Calculated properties

According to r2SCAN with HSE06 band edges, a S-site vacancy (V_S) in cubic magnesium indium sulfide (MgIn2S4) [Fd-3m, #227] (remark: further charges may be stable) has a (0/2+) defect level above the top of the valence band of 1.97 eV and a (0/2+) defect level below the bottom of the conduction band of 0.78 eV.
At the r2SCAN with HSE06 band edges level, F on S's site in Y3CuSiS7 [P63] (site 6c at 0.11 0.58 0.74) shows a (-/+) defect level above the top of the valence band of 2.13 eV and a (-/+) defect level below the bottom of the conduction band of 0.62 eV.
According to r2SCAN with HSE06 band edges, a Si-site vacancy (V_Si) in monoclinic Mg2Si2As3P [C2, #5] (remark: further charges may be stable) has a (+/2+) defect level above the top of the valence band of 0.53 eV, a (+/2+) defect level below the bottom of the conduction band of 1.31 eV, a (0/+) defect level above the top of the valence band of 0.61 eV, a donor ionization energy (0/+) of 1.23 eV, a (2-/0) defect level above the top of the valence band of 1.64 eV and a (2-/0) defect level below the bottom of the conduction band of 0.20 eV.
According to r2SCAN with HSE06 band edges, interstitial As in Na8GeAs4 [Fd-3m] has a (0/+) defect level above the top of the valence band of 0.57 eV and a donor ionization energy (0/+) of 0.14 eV.
At the HSE06 level, interstitial Cu in Cu2SiS3 [Cmc21] shows a (-/+) defect level above the top of the valence band of 1.58 eV and a (-/+) defect level below the bottom of the conduction band of 0.88 eV.
At the HSE06 level, an As substitutional on S (As_S) in monoclinic hafnium trisulfide (HfS3) [P21/m, #11] (2e site (0.03, 0.25, 0.83)) shows a (2+/3+) defect level above the top of the valence band of 0.31 eV, a (2+/3+) defect level below the bottom of the conduction band of 1.67 eV, a (+/2+) defect level above the top of the valence band of 0.47 eV, a (+/2+) defect level below the bottom of the conduction band of 1.51 eV, a (0/+) defect level above the top of the valence band of 1.12 eV and a donor ionization energy (0/+) of 0.85 eV.
At the r2SCAN with HSE06 band edges level, a Fe substitutional on Ta (Fe_Ta) in argyrodite-type Ag7TaS6 [Pc, #7] shows a (0/+) defect level above the top of the valence band of 0.37 eV, a donor ionization energy (0/+) of 1.32 eV, an acceptor ionization energy (-/0) of 0.63 eV, a (-/0) defect level below the bottom of the conduction band of 1.06 eV, a (2-/-) defect level above the top of the valence band of 1.04 eV and a (2-/-) defect level below the bottom of the conduction band of 0.65 eV.
At the r2SCAN+rVV10 with HSE06 band edges level, a F substitutional on Se (F_Se) in orthorhombic Sc2TeSe2 [Immm, #71] shows a (0/+) defect level above the top of the valence band of 1.32 eV and a donor ionization energy (0/+) of 0.02 eV.
According to r2SCAN with HSE06 band edges, a Sb-site vacancy (V_Sb) in monoclinic La3SbO3 [C2/m, #12] has a (+/2+) defect level above the top of the valence band of 0.43 eV and a (+/2+) defect level below the bottom of the conduction band of 0.87 eV.
According to r2SCAN+rVV10 with HSE06 band edges, Se on In's site in In2Se2S [C2/m] (site 4i at 0.12 0 0.44) (remark: The perfect crystal gains by a distortion that a defect or a carrier set off in another calculation, so it is probably unstable at 0 K, and these numbers are for the undistorted form) has a (0/+) defect level above the top of the valence band of 0.98 eV, a donor ionization energy (0/+) of 1.01 eV, an acceptor ionization energy (-/0) of 1.17 eV and a (-/0) defect level below the bottom of the conduction band of 0.82 eV.
At the HSE06 level, interstitial Mo in B-Ta2O5 [C2/c] shows a (0/+) defect level above the top of the valence band of 3.70 eV and a donor ionization energy (0/+) of 1.00 eV.
According to HSE06, a Li substitutional on Zn (Li_Zn) in tetragonal Cs3ZnH5 [I4/mcm, #140] has a (-/+) defect level above the top of the valence band of 1.46 eV and a (-/+) defect level below the bottom of the conduction band of 2.25 eV.
According to HSE06, Cr on Cu's site in příbramite (CuSbSe2) [Pnma] has a (0/+) defect level above the top of the valence band of 0.56 eV and a donor ionization energy (0/+) of 0.65 eV.
At the HSE06 level, a Hg-site vacancy (V_Hg) in tetragonal MgHgZn2Se4 [I-42m, #121] (remark: further charges may be stable) shows a (0/2+) defect level above the top of the valence band of 0.46 eV, a (0/2+) defect level below the bottom of the conduction band of 1.52 eV, a (2-/0) defect level above the top of the valence band of 0.77 eV and a (2-/0) defect level below the bottom of the conduction band of 1.21 eV.
At the HSE06 level, Tm on Cu's site in Cu2ZnSiS4 [Pmn21] (remark: 4f levels left out) shows a (0/2+) defect level above the top of the valence band of 1.54 eV, a (0/2+) defect level below the bottom of the conduction band of 1.13 eV, a (2-/0) defect level above the top of the valence band of 2.53 eV and a (2-/0) defect level below the bottom of the conduction band of 0.13 eV.
At the DD-RSH-CAM level, Se vacancy in spinel MgSc2Se4 [Fd-3m] (remark: further charges may be stable) shows a (0/2+) defect level above the top of the valence band of 2.17 eV and a (0/2+) defect level below the bottom of the conduction band of 0.31 eV.
According to HSE06, a Zr substitutional on Bi (Zr_Bi) in monoclinic pentabismuth heptaoxide nitrate (Bi5O7(NO3)) [P21/c, #14] (4e site (0.35, 0.69, 0.91)) (remark: further charges may be stable) has a (0/+) defect level above the top of the valence band of 3.31 eV and a donor ionization energy (0/+) of 0.60 eV.
According to HSE06, the Ge-vacancy pair (Ge_Si–V_C) in 4H-silicon carbide has a (2-/-) defect level above the top of the valence band of 2.71 eV and a (2-/-) defect level below the bottom of the conduction band of 0.43 eV.
At the HSE06 level, a H interstitial defect (H_i) in tetragonal ordered Cd0.2Zn0.8Se [I-4m2, #119] shows a (-/+) defect level above the top of the valence band of 1.73 eV and a (-/+) defect level below the bottom of the conduction band of 0.38 eV.
At the HSE06 level, interstitial O in HfZrO4 [P21] shows a (0/2+) defect level above the top of the valence band of 0.94 eV, a (0/2+) defect level below the bottom of the conduction band of 4.79 eV, a (2-/0) defect level above the top of the valence band of 2.34 eV and a (2-/0) defect level below the bottom of the conduction band of 3.40 eV.
According to HSE06, the Mg-H pair (Mg_Sc–H_i) in cubic scandium oxide [Ia-3, #206] has a (0/+) defect level above the top of the valence band of 0.40 eV, a donor ionization energy (0/+) of 5.29 eV, a (2-/0) defect level above the top of the valence band of 4.17 eV and a (2-/0) defect level below the bottom of the conduction band of 1.53 eV.
According to r2SCAN+rVV10 with HSE06 band edges, O on P's site in K2Mg2AsP [P4mm] has a (0/+) defect level above the top of the valence band of 1.67 eV and a donor ionization energy (0/+) of 0.60 eV.
According to HSE06, Cl on Te's site next to a vacancy of Te in ZnTe [F-43m] (remark: the host may rearrange around Cl_Te–v_Te(+1)) has a (+/3+) defect level above the top of the valence band of 0.57 eV and a (+/3+) defect level below the bottom of the conduction band of 1.66 eV.
According to r2SCAN with HSE06 band edges, N on S's site in BiAl2S4 [P4/nnc] (remark: further charges may be stable) has a (-/+) defect level above the top of the valence band of 0.80 eV and a (-/+) defect level below the bottom of the conduction band of 2.57 eV.